Compound & Symmetry & System & Method & Remark & E$_{surf}$ [J/m²] \\
\hline
HfPdCu(110) slab & I4mm & 14.3 Å slab & r²SCAN+SOC & doubtful: it includes the strain energy of another functional's geometry & 1.7 \\